crystal & symmetry & case & functional & remark & result \\
\hline
TiMoSe2Te2 & P3m1 & +2.4% (0001) biaxial strain, out-of-plane dimension fixed & r2SCAN+rVV10 & - & energy difference ΔE with respect to the unstrained lattice 13.21 meV atom⁻¹; average in-plane stress (tensile positive) 3.659 GPa \\
L12-ordered CoPt3 & - & -1% (110) biaxial strain & PET-OMat-S (machine-learned potential) & - & energy difference ΔE with respect to the unstrained lattice 3.170 meV atom⁻¹; average in-plane stress (tensile positive) -3.479 GPa \\
CrCo2 intermetallic & Cmcm & -2% (001) biaxial strain & MEAM (force field) & - & energy difference ΔE with respect to the unstrained lattice 7.205 meV atom⁻¹; average in-plane stress (tensile positive) -5.336 GPa \\
ordered ScHf0.5Zr1.5Zn3 & I4mm & -2% (001) biaxial strain & PET-OMat-S (machine-learned potential) & - & energy difference ΔE with respect to the unstrained lattice 2.562 meV atom⁻¹; average in-plane stress (tensile positive) -1.016 GPa \\
lead cadmium tin sulfide (Pb2CdSn2S5) & R-3m & +1% (0001) biaxial strain, out-of-plane dimension fixed & DFT (PBEsol) & - & energy difference ΔE with respect to the unstrained lattice 1.560 meV atom⁻¹; average in-plane stress (tensile positive) 1.412 GPa \\
AgSe2O5 & C2/c & -4.5% (001) biaxial strain & rev-vdW-DF2 & - & energy difference ΔE with respect to the unstrained lattice 13.48 meV atom⁻¹; average in-plane stress (tensile positive) -2.972 GPa \\
InSb (indium(III) antimonide) & Cmcm & +2% (100) biaxial strain & MS-PBEl & doubtful & energy difference ΔE with respect to the unstrained lattice 6.948 meV atom⁻¹ \\
Ba2TlPCl2 & P-6m2 & ε = -2.25% along [1-100], all other strain components zero & DFT (PBEsol) & - & energy difference ΔE with respect to the unstrained lattice 2.779 meV atom⁻¹; uniaxial stress (+ tensile, − compressive) -1.032 GPa \\
Ba6MoWO12 & R-3 & -2% biaxial strain in the (10-10) plane & r2SCAN meta-GGA & doubtful: two programs disagree under PBEsol & energy difference ΔE with respect to the unstrained lattice 5.849 meV atom⁻¹ \\
L10 CoPt & - & -1.5% (001) biaxial strain & DFT-LDA & doubtful & energy difference ΔE with respect to the unstrained lattice 8.529 meV atom⁻¹ \\
ordered Mg0.25Zn0.75Pt & I4/mmm & +2.4% (100) biaxial strain, out-of-plane dimension fixed & PET-OMAD-S (machine-learned potential) & - & energy difference ΔE with respect to the unstrained lattice 17.40 meV atom⁻¹; average in-plane stress (tensile positive) 7.695 GPa \\
lead titanium oxide (PbTi3O7) & P2_1/m & -1% [100] uniaxial strain & r2SCAN meta-GGA & - & energy difference ΔE with respect to the unstrained lattice 0.804 meV atom⁻¹; uniaxial stress (+ tensile, − compressive) -1.901 GPa \\
Cd4Zn2S3Te3 & Cm & +1% (001) biaxial strain, out-of-plane dimension fixed & r2SCAN meta-GGA & - & energy difference ΔE with respect to the unstrained lattice 1.785 meV atom⁻¹; average in-plane stress (tensile positive) 1.187 GPa \\
zirconium niobium carbide (Zr5NbC5) & C2/m & ε = +1.5% along [001], all other strain components zero & PET-OMAD-S (machine-learned potential) & - & energy difference ΔE with respect to the unstrained lattice 3.059 meV atom⁻¹; uniaxial stress (+ tensile, − compressive) 4.807 GPa \\
Cu4Zn2SiGeS8 & C2 & +2% uniaxial strain along [010] & MACE-MPA-0 (machine-learned potential) & - & energy difference ΔE with respect to the unstrained lattice 1.204 meV atom⁻¹; uniaxial stress (+ tensile, − compressive) 1.023 GPa \\
ordered Ga0.2In0.8As0.4Sb0.6 & I-4m2 & +3% [100] uniaxial strain & MACE-MPA-0 (machine-learned potential) & - & energy difference ΔE with respect to the unstrained lattice 4.797 meV atom⁻¹; uniaxial stress (+ tensile, − compressive) 1.573 GPa \\
LaLi3Al2 intermetallic & P6/mmm & +1% [11-20] uniaxial strain & DFT (PBEsol) & - & energy difference ΔE with respect to the unstrained lattice -1.018 meV atom⁻¹; uniaxial stress (+ tensile, − compressive) -1.359 GPa \\
ordered W0.25Mo0.75N & C2/m & -1% [001] uniaxial strain & SevenNet-0 (machine-learned potential) & - & energy difference ΔE with respect to the unstrained lattice 0.939 meV atom⁻¹; uniaxial stress (+ tensile, − compressive) -2.948 GPa \\
GeBiSbTe4 & - & sheet, +1.2% biaxial strain in its plane & PET-MAD-S 1.6 (machine-learned potential) & - & energy difference ΔE with respect to the unstrained lattice 1.639 meV atom⁻¹; mean in-plane 2D stress (positive = tensile) 0.953 N/m \\
cobalt nickel silicide (CoNiSi2) & P2_1 & +3.6% (010) biaxial strain & PET-OMat-S (machine-learned potential) & - & energy difference ΔE with respect to the unstrained lattice 24.88 meV atom⁻¹; average in-plane stress (tensile positive) 9.651 GPa \\
Co2Ni2Cu3 & Imm2 & -1% uniaxial strain along [001] & EAM (force field) & - & energy difference ΔE with respect to the unstrained lattice 0.716 meV atom⁻¹; uniaxial stress (+ tensile, − compressive) -2.080 GPa \\
S (sulphur) & P2_1/c & ε = -3.6% along [001], all other strain components zero & PET-OMAD-S+D3(BJ) (machine-learned potential) & - & energy difference ΔE with respect to the unstrained lattice 2.158 meV atom⁻¹; uniaxial stress (+ tensile, − compressive) -0.952 GPa \\
Co2Pt2Ni3 intermetallic & R-3m & -3.6% [1-100] uniaxial strain & PET-OMat-S (machine-learned potential) & - & energy difference ΔE with respect to the unstrained lattice 15.04 meV atom⁻¹; uniaxial stress (+ tensile, − compressive) -10.67 GPa \\
3R-silver indium oxide & - & -2% (11-20) biaxial strain & DFT (PBEsol) & - & energy difference ΔE with respect to the unstrained lattice 9.928 meV atom⁻¹; average in-plane stress (tensile positive) -5.320 GPa \\
ordered H3In0.5Ga0.5NF3 & Cm & +2% (001) biaxial strain, out-of-plane dimension fixed & r2SCAN meta-GGA & - & energy difference ΔE with respect to the unstrained lattice 1.485 meV atom⁻¹; average in-plane stress (tensile positive) 1.863 GPa \\
ScInCS & P2/m & +1.5% [001] uniaxial strain & PET-MAD-S 1.6 (machine-learned potential) & - & energy difference ΔE with respect to the unstrained lattice 1.991 meV atom⁻¹; uniaxial stress (+ tensile, − compressive) 2.608 GPa \\
rhombohedral bismuth & R-3m & -1% (10-10) biaxial strain & PET-OMAD-S (machine-learned potential) & - & energy difference ΔE with respect to the unstrained lattice 1.091 meV atom⁻¹; average in-plane stress (tensile positive) -0.503 GPa \\
calcium copper germanide (Ca2CuGe2) & C2/m & ε = +1% along [100], all other strain components zero & PET-OMat-S (machine-learned potential) & - & energy difference ΔE with respect to the unstrained lattice 0.616 meV atom⁻¹; uniaxial stress (+ tensile, − compressive) 0.905 GPa \\
Hf4C2AsSe & P-6m2 & -2.25% (0001) biaxial strain, out-of-plane dimension fixed & SevenNet-0 (machine-learned potential) & - & energy difference ΔE with respect to the unstrained lattice 18.22 meV atom⁻¹; average in-plane stress (tensile positive) -8.661 GPa \\
SnTeS4 & P2/m & sheared by +4.5% between the [100] and [010] axes & MACE-MPA-0+D3(BJ) (machine-learned potential) & - & energy difference ΔE with respect to the unstrained lattice 0.977 meV atom⁻¹; shearing stress 0.296 GPa \\
potassium nickel palladium sulfide (K4NiPdS4) & C2/m & -3.6% (001) biaxial strain & MACE-MPA-0+D3(BJ) (machine-learned potential) & - & energy difference ΔE with respect to the unstrained lattice 10.88 meV atom⁻¹; average in-plane stress (tensile positive) -2.182 GPa \\
AgAlSiTe4 & I-4 & +0.8% [001] uniaxial strain & LAK & - & energy difference ΔE with respect to the unstrained lattice 0.166 meV atom⁻¹; uniaxial stress (+ tensile, − compressive) 0.216 GPa \\